Computed values

Formula	Symmetry	System	Theory	Result
ceria (CeO2)	Fm-3m	Ru in an interstitial position (Ru_{i})	DD-RSH-CAM	ZPL (h⁺ capture at q = +2) 2.64 eV; relaxation energy E_rel (hole capture, initial charge +2) 0.77 eV; ⟨ħω⟩ (h⁺ capture, initial q = +2) 62 meV; Huang–Rhys factor (lower bound) for hole capture in the +2 charge state 12.5; classical hole capture barrier from the configuration coordinate diagram (initial charge +2) 1.12 eV; PL peak position for radiative hole capture by the +2 charge state 1.86 eV
InPS4	I-4	(112) facet, S-terminated, with InP beneath and, on the other side, S-terminated, with 2 S beneath	r²SCAN	averaged surface energy E_surf 0.34 J m-2; filled surface-state position with respect to the VB maximum 0.50 eV; lowest empty surface level below the bottom of the conduction band 0.23 eV; directionally averaged mean tensile surface stress f 0.1 N/m